Computed values

[ωB97M-V//ωB97X-D3(BJ)] the gas-phase dissociative electron attachment e⁻ + GeClI3 → GeClI2⁻ + I (remark: not checked against measurements): thermochemical threshold energy at 0 K = -1.57 eV
[r²SCAN-D4//ωB97X-D3(BJ)] the gas-phase dissociative ionization e⁻ + TiMeCl → TiCl + CH3⁺ + 2 e⁻ (remark: not checked against measurements): thermochemical threshold energy at 0 K = 12.71 eV